{"compound": "(101) surface of α-cristobalite SiO2 with 4.9 Q³ silanols/nm²", "system": "band of the antisymmetric Hf-Cl stretch of Cl bonded to Hf (mixed with the torsion of OH bonded to Si; one mode per cell) at the reacting site before the step O-HfCl3* + H2 → O-HfHCl2* + HCl (earlier: HfCl4 binds at O-H and loses Cl as HCl), cell area 1.6 nm²", "method": "PBEsol", "remark": "not checked against measurements; less sure, as it couples to atoms that were held", "infrared band strength per cell for out-of-plane polarisation [km/mol]": 13}
{"compound": "hydroxylated monoclinic HfO2(-111), with 2.3 terminal OH and 2.3 bridging OH per nm²", "system": "band of the antisymmetric Hf-O stretch of O bonded to two Hf (one mode per cell) at the reacting site after the step O-H* + Hf(OMe)4 → O-Hf(OMe)3* + MeOH, 1.3 nm² cell", "method": "rev-vdW-DF2", "remark": "such values missed their lab check in r2SCAN+rVV10; the product may have lower forms", "harm. freq. [cm-1]": 682}
{"compound": "As dangling bond (backed by one As, one Ga and one In) with added Cl near the interface of Al2O3 on As-terminated In0.5Ga0.5As(001)", "system": "within In0.5Ga0.5As at 1.3 Å from interface 2, formed by Al2O3 and the lower In0.5Ga0.5As(001) surface terminated by arsenic", "method": "TASK", "remark": "one site in one model; one charge is only metastable; a lower structure may be missing; the passivant also bonds to other atoms; a nearby site is lower; a lower state of another sort isn't counted; the carrier is trapped on other atoms nearby; the same calculation in HSE06 missed its lab check", "thermodynamic charge transition level ε(+1/0) referenced to the In0.5Ga0.5As valence band maximum [eV]": -0.10}
{"compound": "wurtzite gallium nitride", "space_group": "P63mc, No. 186", "system": "gallium-site tungsten (W(Ga)), charge +1, spin 1, about C3v symmetry, nucleus: N with 3 Ga at 1.98 Å and 1 W at 2.03 Å, 2.03 Å from the atom with the most spin", "method": "r2SCAN on HSE06 geometries", "remark": "in a test radical the isotropic part was over 25% off the all-electron value", "¹⁴N isotropic hyperfine coupling constant [MHz]": 0.06, "axial part b of the ¹⁴N hyperfine interaction (A∥ = a_iso + 2b) [MHz]": -0.95}
{"compound": "amorphous In-Zn oxide (In:Zn = 1:1)", "system": "O atom (bonded to 3 In and 1 Zn; 3.96 Å from the defect) at interstitial H (charge +1; as a hydroxyl; nearest metals In at 2.6 Å, In at 2.6 Å, In at 2.8 Å, Zn at 2.9 Å and Zn at 3.1 Å)", "method": "LAK on r2SCAN geometries", "remark": "such values missed their lab check; a learned potential made the glass", "¹⁷O C_Q [MHz]": 2.50}
{"compound": "amorphous indium-gallium oxide (1:5 In:Ga)", "system": "Ga atom (bonded to 4 O; to 5 O without the defect; 2.24 Å from the defect) at an O vacancy holding one H (charge +1; as H on metal; the missing O was bonded to 3 Ga; nearest metals Ga at 2.0 Å, Ga at 2.1 Å, Ga at 2.2 Å, In at 3.5 Å and In at 3.7 Å)", "method": "LAK on r2SCAN geometries", "remark": "such values missed their lab check; a learned potential made the glass; the sign means little, as η is near 1", "⁷¹Ga NMR quadrupolar coupling parameter C_Q [MHz]": 19.7}
{"compound": "baddeleyite (zirconium dioxide)", "system": "zirconium-site indium (In(Zr)), charge +1, spin 1, about C1 symmetry, nucleus: O with 3 Zr at 2.05 to 2.18 Å, 2.7 Å from the atom with the most spin", "method": "HSE06", "remark": "a lower, rearranged state exists", "smallest-magnitude principal value of the ¹⁷O hyperfine tensor [MHz]": 0.02, "¹⁷O A-tensor eigenvalue of intermediate magnitude [MHz]": 0.26, "oxygen-17 hyperfine interaction tensor eigenvalue farthest from zero [MHz]": -18.1, "core-polarization contribution to the ¹⁷O isotropic hyperfine coupling constant [MHz]": 5.13}
{"compound": "the aqueous conversion of [Mn(SO4)(H2O)5]⁺ (octahedral, quintet, ligand bound by 1 sulfuryl O) to [Mn(HSO4)(OH)(H2O)4]⁺ (octahedral, quintet, ligand bound by 1 sulfuryl O, protonated at sulfuryl O)", "system": "balanced by liquid water; ligand, in any protonation state: sulfate", "method": "LC-ωPBE-D3(BJ)/SMD//B3LYP-D4 with no outer waters", "remark": "not checked against measurements", "ΔG⦵ at 25 °C [kJ/mol]": 0.9}